Formula, Space group, Functional, Computed largest eigenvalue gap in the neighborhood of the Fermi level [eV], Computed E_gap (HOMO-LUMO) [eV]
Ti3SiO8, No. 8, HSE06, 4.334, 4.334